Computed values

Q: What does r²SCAN give for the stacking fault (4,3) on (0001) in SiC (P63mc) (6H polytype, Zhdanov numbers counted towards the Si face)?
A: The normal displacement across the fault (positive for expansion) is -0.003 Å and the electron potential energy discontinuity at the fault, positive if higher on the cation-face side is -0.046 eV.